First-principles data

Task: estimate the PBEsol result for AlGaSbAs [Pm, #6].
Answer: energy of mixing ΔE_mix (reference states: GaAlSb₂ and GaAlAs₂, both in space group R3m) 32.51 meV per atom

Q: What does PET-MAD-S 1.6 (machine-learned potential) give for Al₂Ga₂SbAs₃ [R3m, #160] (remark: doubtful: the cell and its end members may not have kept one structure)?
A: The energy of mixing ΔE_mix (reference states: GaAlSb₂ and GaAlAs₂, both in space group R3m) is 12.83 meV per atom.

Q: What does PET-MAD-S 1.6 (machine-learned potential) give for Ga2Al2Sb3As [R3m] (remark: doubtful: the cell and its end members may not have kept one structure)?
A: The energy of mixing ΔE_mix (reference states: GaAlSb₂ and GaAlAs₂, both in space group R3m) is 15.64 meV per atom.